formula, symmetry, functional, magnetic moment [μB/atom]
Hf3V11C12, "R-3, no. 148", r²SCAN, 0.00
BaSc2Ta2N5, "R-3m, no. 166", r2SCAN+rVV10, 0.00
Ba24Mo7PoO48, "P-1, no. 2", r2SCANh, 0.00
SrRuO4, "I41/a, no. 88", r²SCAN, 0.00
BaAl2Si3S10, "P4/mcc, no. 124", r2SCAN+rVV10, 0.00
Ta4CN3, R3m, r²SCAN, 0.00
Ga4As3P, "P-43m, no. 215", r²SCAN, 0.00
AgBi8Sc7(BO3)16, "P1, no. 1", r2SCANh, 0.00